{"formula": "GeZn2O3", "sg": "#186", "xc": "DFT (PBE)", "formation energy [eV/atom]": -1.16}
{"formula": "CoNi2WO6", "sg": "#146", "case": "at 2 GPa", "xc": "DFT (PBE)", "change in volume [%]": -1.265}